Crystal & Symmetry & System & Method & Lowest zone-centre optic mode frequency (negative when imaginary) [1/cm] \\
\hline
Ta3Nb4 & I4/mmm & +1.5% biaxial strain in the (110) plane, other dimensions held & PET-OMat-S (machine-learned potential) & 22.70 \\